Calculated properties

Zr2Ru5SnSi2 (space group P4/mbm, No. 127); r2SCAN meta-GGA; V/N: 15.6 A^3/atom
orthorhombic MoGe2; r2SCAN meta-GGA; main component Vzz of the EFG tensor at Mo: -7.16 ×10²¹ V/m²; EFG asymmetry parameter η at the Mo site: 0.12; magnitude of e²qQ/h at the Mo site: 3.81 MHz; max. NQR freq. (Mo): 1.14 MHz
K2Re3S6 (space group C2/c, No. 15); HSE06 hybrid DFT; calculated band gap: 2.28 eV
ScRuPtGa (space group F-43m, No. 216); r2SCAN meta-GGA; volume-normalized absorption cross section of a small nanosphere in water (400–700 nm): 12 μm²/μm³; volume-normalized absorption cross section of a small nanosphere in water (700–1350 nm): 4.7 μm²/μm³
FePd2Pt2 (space group I4/mmm, No. 139); r2SCAN meta-GGA; maximum integrated spin magnetization within an atomic sphere: 3.36 μB
ScZr (space group C2/m, No. 12); r2SCAN meta-GGA; (ρλ)_max (worst transport axis): 19.9 ×10⁻¹⁶ Ω m²
Ru2Ir3 (space group C2/c); r2SCAN meta-GGA; avg. Bader vol. (Ru): 12.7 Å3; avg. Bader vol. (Ir): 14.7 Å3
SrCa2IrO5 (space group Immm, No. 71); r2SCAN meta-GGA; average electron effective mass: 0.96 mₑ
Sc3Ag2Sn (space group Cmmm, No. 65); r2SCAN meta-GGA; Sc 3d orbital occupancy per atom: 1.9; Sc 3d-band center vs. EF (occupied states): -1.81 eV; Ag 4d orbital occupancy per atom: 9.7; Ag 4d-band center vs. EF (occupied states): -5.28 eV; Sn 5s orbital occupancy per atom: 1.5; Sn 5s-band center vs. EF (occupied states): -7.95 eV
K2PtTe2 (space group Immm, No. 71); r2SCAN+rVV10; electron DOS effective mass: 2.0 mₑ; NC (300 K): 7.2e+19 cm⁻³; energy difference between the first and second conduction bands: 2.13 eV; effective hole mass: 1.4 mₑ; density-of-states mass md* for holes: 1.8 mₑ; valence band effective density of states Nv at 300 K: 5.9e+19 cm⁻³
Na3Mg2TaO6 (space group C2/m, No. 12); r2SCAN meta-GGA; cohesive energy with SOC: 5.26 eV atom⁻¹
Fe5(PO4)4 (space group P-1, No. 2); r2SCAN+U; effective mass mn* for electrons 16° away from the c axis: 47 mₑ
AuSbTe (space group P21/c); r2SCAN+rVV10; single-crystal elastic constant C44: 9.6 GPa; single-crystal elastic constant C55: 25.0 GPa; single-crystal elastic constant C66: 8.3 GPa; single-crystal elastic constant C15: 8.3 GPa; single-crystal elastic constant C25: -3.4 GPa; single-crystal elastic constant C35: 7.0 GPa
Ca5Mg2Al (space group Pbam, No. 55); r2SCAN meta-GGA; width of the hyperbolic region: 0.00 eV; average imaginary part of the interband relative permittivity (800–2500 nm): 38
TaPd12Au3 (space group P4/mmm); r2SCAN meta-GGA; density of states at the Fermi level: 0.77 per eV per atom
ScGa6 (space group P4/nbm, No. 125); r2SCAN meta-GGA; reflectance at a wavelength of 450 nm: 68 %; reflectance at a wavelength of 550 nm: 65 %; reflectance at a wavelength of 633 nm: 67 %; reflectance at a wavelength of 650 nm: 67 %